DFT results

Within PBEsol + Boltzmann transport, fluorite PtAl2(110) with one adsorbed F atom per cell (148 Å² surface cell) (remark: the same calculation in r2SCAN missed its lab check on pure metals) is found to have a diffuseness 1 - p of electron scattering (share of drift momentum lost, 0 if specular) of 0.450, an added resistivity times thickness per surface of a thick film (averaged over current directions) of 6.52 μΩ cm nm, an added resistivity times thickness per surface of a thick film (current along [1-10]) of 5.53 μΩ cm nm, an added resistivity times thickness per surface of a thick film (current along [001]) of 7.53 μΩ cm nm, a diffuse-scattering cross-section per defect of 13.6 Å² and a rise in resistivity times thickness over the clean surface's, scaled to one defect per nm² of 1.98 μΩ cm nm.
gaseous SbCl2(NHMe)⁻ (doublet, anion of: dichloro(methylamido)antimony) was studied in ωB97X-D3(BJ), where its Hirshfeld spin population on the methylamido ligand equals 0.13.
Zn substituting for C (Zn(C)) in 3C-SiC (F-43m, #216) (q = +4, Zn displaced from the lattice site on relaxation, similar to a vacancy–interstitial complex, without phonon–carrier scattering) was studied in PBEsol (partly with r²SCAN force constants) + T-matrix and Boltzmann transport (remark: the same calculation in r2SCAN missed its lab check on dopants that give free carriers; the defect's scattering is probably a little low; may not be converged in the phonon mesh; rough, as it's largely extrapolated to long waves; from a small supercell, whose images affect the defect strongly), where its lattice thermal conductivity at 300 K (1e21 defects/cm³) equals 53.6 W/(m K).
The As-F pair (As(Si)–F(i)) in diamond cubic Si (Fd-3m, #227) (charge 0, C3v symmetry, atom: the defect's F, with 1 Si as neighbours) was studied in r²SCAN, where its single-atom (Einstein) wavenumber (stiffest axis, with all other atoms held) equals 414 cm-1, its single-atom (Einstein) wavenumber (middle axis, with all other atoms held) equals 257 cm-1, its single-atom (Einstein) wavenumber (softest axis, with all other atoms held) equals 255 cm-1 and its single-atom (Einstein) wavenumber (stiffest axis, with all other atoms held, 64-site cell) equals 413 cm-1.
Within LDA + Kubo-Greenwood on PBEsol geometries, chemical (antisite) disorder in PtAl (P213, #198) (long-range order parameter S = 0.75, with 1 fully ordered and 0 fully disordered, static lattice, directionally averaged) (remark: not checked against measurements; the host has few or slow carriers, so it may be off severalfold; spin-orbit coupling, which is left out, would probably raise it) is found to have a residual resistivity of 146 μΩ cm.
Within r²SCAN+rVV10//rev-vdW-DF2, the reaction CH3CH(CH3)OH* → CH3C(CH3)OH* + H* on Mo(110) (remark: not checked against measurements) is found to have a reaction energy (each species adsorbed separately) of -0.26 eV.
diffusion of the Al vacancy along the (10-14) twin boundary in corundum Al2O3 (charge state q = -3) was studied in HSE06 (remark: not checked against measurements; no finite-size charge correction; the two grains differ in potential), where its migration barrier (along [-12-10]) equals 1.73 eV, its migration barrier (along [-2021]) equals 2.12 eV and its migration barrier in the easiest direction minus the bulk's equals -0.46 eV.
Within TASK on r²SCAN geometries, SiGe:Bi (F-43m, N_Bi = 2.2×10²⁰ cm⁻³, 0.926% of Si sites) (ordered alloy, periodic dopants in charge state q = 0, undoped lattice parameters from r2SCAN, w/o SOC) (remark: not checked against measurements) is found to have a number of free electrons per dopant of 1.
A W interstitial defect (W(i)) in A-La2O3 (growth conditions chosen to minimise the dopant's formation energy, W chemical potential 0 eV referenced to the element) was studied in r²SCAN with HSE06 band edges (remark: a lower state may be missing; an unsure finite-size correction; not checked against measurements), where its formation energy with Fermi level at valence band top (charge +6) equals -11.62 eV, its formation energy with Fermi level at valence band top (charge +5) equals -9.13 eV, its formation energy with Fermi level at valence band top (charge +4) equals -6.98 eV and its formation energy with Fermi level in mid gap equals 3.59 eV.
Within r²SCAN, H_i in a-In-Ga-Zn-O (In:Ga:Zn = 2:1:3) (Zn–H–Zn bridge in charge state -1, bonds of 1.69 and 1.86 Å, min. H···O separation 2.66 Å) (remark: a learned potential made the glass; this method's wavenumbers just missed their lab check) is found to have a highest harmonic wavenumber of H of 1373 cm-1 and a Bader charge of H of -0.44 e.
Within harmonic transition-state theory on optB88-vdW//rev-vdW-DF2, the splitting of surface-bound C6H6 into surface-bound cyclo[CCHCHCHCHCH] and one H adatom on the (0001) face of ruthenium (remark: the same calculation in rev-vdW-DF2 missed its lab check on barriers) is found to have a log10 of the forward rate constant in s⁻¹ (200 °C) of 4.6, a log10 of the forward rate constant in s⁻¹ (300 °C) of 6.1, a log10 of the forward rate constant in s⁻¹ (400 °C) of 7.1, a log10 of the backward rate constant in s⁻¹ (300 °C, per site at unit coverages) of 8.5 and a log10 of the reaction probability per collision from the gas (300 °C) of 0.0.
Within r²SCAN, a Ga atom (neighbours O at 1.86, 1.91, 1.92, 1.94 and 1.98 Å; nearest metal Zn at 2.74 Å; 4.76 Å from the defect) at an O vacancy holding one H (charge 0; as H on metal; the missing O was bonded to 1 In and 3 Ga; nearest metals Ga at 1.8 Å, Ga at 2.0 Å, Ga at 2.4 Å, In at 2.5 Å and Ga at 3.3 Å) in In-Ga-Zn oxide (amorphous, 1:4:1 metal atomic ratio) (remark: a learned potential made the glass; this form is never the stable one in HSE06) is found to have a net s spin on the atom (in its PAW sphere) of 0.003 electrons, a net p spin on the atom (in its PAW sphere) of 0.003 electrons and a net d spin on the atom (in its PAW sphere) of 0.001 electrons.
Within r²SCAN+rVV10//rev-vdW-DF2, the bond scission of adsorbed CHCHC that gives CCHC* and H* on rhodium (111) (remark: not checked against measurements; the slab's lower magnetic state isn't used) is found to have a reaction energy (each species adsorbed separately) of 0.19 eV.
Within HISS, a Ga dangling bond (backed by three N) with added H near the interface of Al2O3 on Al0.25Ga0.75N(0001) (interface 1 (Al2O3 on Ga-polar Al0.25Ga0.75N(0001)), 0.8 Å into the Al0.25Ga0.75N) (remark: one site in one model; a lower structure may be missing; the passivant doesn't stay bonded at the defect; the defect moves or rebonds away from this site; not checked against measurements) is found to have a binding energy (positive if bound) relative to a free H atom (charge +1 before and after) of 0.96 eV and a binding energy (positive if bound) relative to a free H atom (Fermi level at the VBM of Al0.25Ga0.75N) of 3.72 eV.
cleavage of the AuCl–C2H4 bond in gas-phase AuCl(C2H4) was studied in ωB97M-V//ωB97X-D3(BJ) (remark: not checked against measurements), where its bond dissociation energy at 0 K equals 2.00 eV.
Random substitution of silicon by boron in NiSi (Pnma, #62) (c = 3.1/100 per lattice site, or 6% relative to Si sites only) was studied in PBEsol, where its density equals 6.12 g/cm³ and its volume change from the perfect crystal with as many sites (uncertain by 0.5 points or more) equals -1.8 %.
Within harmonic transition-state theory on r²SCAN+rVV10//rev-vdW-DF2, the reaction AlH(acac)* → Al(acac)* + H* on Al/Ir-terminated IrAl(110) (acac: acetylacetonate) (remark: the same calculation in rev-vdW-DF2 missed its lab check on barriers) is found to have a log10 of the backward rate constant in s⁻¹ (300 °C, per site at unit coverages) of 11.4.
the gas-phase reaction Al(CH3CH(CH3)O)(C2H5)2 → Al(C2H5)2 + CH3CH(CH3)O was studied in RPBE//PBE0-D3(BJ) (remark: not checked against measurements), where its reaction enthalpy at 298 K equals 421.0 kJ/mol.
m-ZrO2(-111) with 4.5 bridging OH nm⁻², after Br substitution of 4.5 OH nm⁻² (periodic surface cell, 1.33 nm² in area) was studied in RPBE//r²SCAN+rVV10, where its shift of the vacuum level from the unmodified surface (against the potential deep in the slab) equals 1.61 eV.
gas-phase negative ion formation via e⁻ + MoH2F2 → MoHF2⁻ + H was studied in r²SCAN-D4//ωB97X-D3(BJ) (remark: not checked against measurements; a ground state's spin is unsure), where its thermochemical threshold energy at 0 K equals 1.35 eV.
An In atom (bonded to 5 O; to 6 O without the defect; 2.24 Å from the defect) at an O vacancy (charge +2; the missing O was bonded to 1 In, 2 Ga and 1 Zn; nearest metals In at 2.2 Å, Zn at 2.4 Å, Ga at 2.5 Å, Ga at 2.8 Å and In at 3.1 Å) in amorphous InGaZnO4 (cooled at 3 K/ps) was studied in HSE06 on r²SCAN geometries (remark: such values missed their lab check, which had only other elements; a learned potential made the glass), where its quadrupole coupling C_Q of ¹¹⁵In equals -208 MHz.
Within RPBE ΔSCF on r²SCAN+rVV10 geometries, an N atom (in C5H15N2Si; bonded to 2 C and Si) of reacted SiMe2(NMe2)2 (split into C5H15N2Si (on W) and CH3 (on W)) on bare W(110) (coverage 0.88 per nm²) (remark: not checked against measurements; other products may be lower) is found to have a core-level N 1s binding-energy shift (relative to N bonded to 2 C and Si in gaseous SiMe2(NMe2)2, after adding the adsorbate-free surface's work function) of -0.61 eV.
Within ωB97M-V//ωB97X-D3(BJ), the gas-phase dissociative electron attachment e⁻ + Te(SiMe3)F → TeF⁻ + SiMe3 (remark: not checked against measurements) is found to have a thermochemical threshold energy at 0 K of 0.76 eV.
Within optB88-vdW//rev-vdW-DF2, PtF2 adsorbed on Si-terminated PtSi(011) (axes b < a < c) (remark: the same calculation in rev-vdW-DF2 missed its lab check on binding energies; some starts fell apart, so it may be short-lived) is found to have a harmonic free energy of adsorption at 10 Pa (200 °C) of -2.30 eV, a harmonic free energy of adsorption at 10 Pa (300 °C) of -2.07 eV and a harmonic free energy of adsorption at 10 Pa (400 °C) of -1.83 eV.